[DFT (r2SCAN)] RbCaI3 (Pnma, no. 62): mean effective mass ratio max(me*, mh*)/min(me*, mh*) = 3.67, average effective mass of the heavier carrier = 4.91 mₑ